With r2SCAN+rVV10, we obtain for the band of the bend of OH bonded to Hf and Zn (mixed with the torsion of OH bonded to Hf; one mode per cell) at the reacting site after the step Hf-O-H* + ZnEt2 → Hf-O-ZnEt* + C2H6 (earlier: HfCl4 binds at O-H and loses Cl as HCl, then H2O replaces the grafted group's Cl with OH, releasing HCl (three times)) on (101)-oriented alpha-cristobalite SiO2 with 4.9 Q3 Si-OH surface sites per nm² (1.6 nm² cell) (remark: the product may have lower forms; less sure, as it couples to atoms that were held) a share of the named motion in the band of 62 %.